compound; symmetry; system; theory; remark; result
the gas-phase reaction Rh(Me-amd)(cod) + H2 → RhH(cod) + HMe-amd; -; Me-amd: N,N'-dimethylacetamidinato, cod: 1,5-cyclooctadiene; transition-state theory on PBE0-D3(BJ); "not checked against measurements; the saddle lies below the separated products; oxidative addition wasn't searched"; "log10 of the effective first-order rate constant in s⁻¹ for 100 Pa of coreactant at 200 °C -3.7; log10 of the effective first-order rate constant in s⁻¹ for 100 Pa of coreactant at 300 °C -2.1; log10 of the effective first-order rate constant in s⁻¹ for 100 Pa of coreactant at 400 °C -1.3"
amorphous Si3N4; -; reaction Si-N + H2 → Si-H + H-N of one molecule with one Si-N bond, at one 1.66 Å bond picked for a low transition state and for a low product, with the attacked Si bonded to 4 N, and the leaving N to 2 Si at an angle of 113° to the bond; r²SCAN+rVV10; "not checked against measurements; a learned potential made the glass"; pre-reactive complex energy relative to the separated reactants (free molecule and empty glass) 1.61 eV
[Ca(C6H4O2)(H2O)6](aq); -; "capped octahedral, singlet, ligand bound by 1 phenolic O; ligand, in any protonation state: catecholate"; B3LYP-D4/C-PCM with no outer waters; -; "bond length from Ca to the ligand's phenolic O 2.274 Å; shortest Ca–O(water) distance 2.415 Å; maximum Ca–O distance to coordinated water 2.612 Å"
the gas-phase dissociative ionization e⁻ + AsO2H → As(O)H⁺ (rearranged) + O + 2 e⁻; -; -; B2GP-PLYP-D3(BJ)//ωB97X-D3(BJ); not checked against measurements; Eth (thermochemical, 0 K) 11.77 eV
molybdenite (moly disulfide); P6_3/mmc, #194; Re_Mo; DD-RSH-CAM; -; emission FWHM at 300 K for hole capture in charge state 0 0.24 eV
bare Si(100), with buckled dimers (p(2×2)); -; "etch step (*Si)2(*SiCl)SiCl → the surface without it + SiCl2(g) (SiCl2 leaving, with its neighbour's Cl; once the site has reacted with 1 Cl2), 1.18 nm² cell"; r²SCAN+rVV10; "it's only for a move to another site; the saddle may be that of another motion"; ΔE_ZPE for the activation barrier -0.08 eV
freestanding (110)-oriented cubic fluorite CeO2 (Fm-3m) film 8 cation layers thick; -; each surface carrying 4 added HF per 42 Å²; r²SCAN+rVV10; not checked against measurements; "average bond length of surface H2O bonded to 1 metal atom 2.57 Å; average Bader charge on surface H2O species coordinated to 1 metal atom 0.04 e"
low-density amorphous InGaZnO4 (5.24 g/cm³); -; O atom (bonded to 1 Ga and 2 Zn at 1.80 to 1.94 Å), undefected host, quenched structure no. 8; HSE06 on r²SCAN geometries; "such values missed their lab check; a learned potential made the glass"; ¹⁷O quadrupolar coupling constant C_Q 5.00 MHz
amorphous TiO2 with 4.1 OH/nm²; -; "tricarbonyl(trimethylenemethane)ruthenium adsorbed on a full inhibitor layer of aniline (bound by aniline + OH* → C6H6N* + H2O; 2.7 per nm²), in-plane cell area 1.46 nm², pressure of the gas 10 Pa"; transition-state theory on r²SCAN+rVV10; "not checked against measurements; one patch of a glass that a learned potential made; with estimated vibrations"; log₁₀ of the equilibrium fractional surface coverage of the undissociated molecule at 250 °C, reactions excluded -5.6
gas-phase negative ion formation via e⁻ + BH(NH3) → B(NH3) + H⁻; -; -; PBE0-D3(BJ)//ωB97X-D3(BJ); "not checked against measurements; a ground state's spin is unsure"; Eth (thermochemical, 0 K) 2.88 eV
the gas-phase dissociation GeCl2(NMe3)⁺ → GeCl2 + NMe3⁺; -; -; ωB97M-V//ωB97X-D3(BJ); not checked against measurements; fragmentation energy at 0 K 0.65 eV
GaCl(OCH2CF3)⁺ (rearranged) + Cl + 2e⁻ channel in the electron ionization of gas-phase GaCl2(OCH2CF3); -; -; PBE0-D3(BJ)//ωB97X-D3(BJ); not checked against measurements; Eth (thermochemical, 0 K) 11.76 eV